crystal; space group; theory; electric field gradient (EFG) Vzz at aluminum nuclei [×10²¹ V/m²]; asymmetry parameter η of the Al EFG tensor; Al NQCC (absolute value) [MHz]; highest Al NQR frequency [MHz]; electric field gradient (EFG) Vzz at antimony nuclei [×10²¹ V/m²]; asymmetry parameter η of the Sb EFG tensor
Ca5Al2Sb; I4/mcm; DFT-r2SCAN; 1.80; 0.66; 6.39; 1.79; -0.11; 0.00